First-principles data

Within HSE, the (110) facet of hocartite (Ag₂FeS₄Sn) (FeSnS₂ termination above Ag₂S₂, from the bulk band edges) is found to have an electron affinity χ of 5.4 eV.
The (10-10) surface of CaMn2P2 (P-3m1) (ending in MnP over Ca, from the bulk band edges) was studied in HSE, where its electron affinity χ equals 3.8 eV.
The (110) facet of Hf₃N₂O₃ (Cmcm) (2 N termination above O, from the bulk band edges) was studied in HSE, where its electron affinity χ equals 1.8 eV.
Within HSE, the (001) facet of Al₇N₈Y (Cm) (Al₂N termination above N, from the bulk band edges) is found to have an electron affinity χ of 2.2 eV.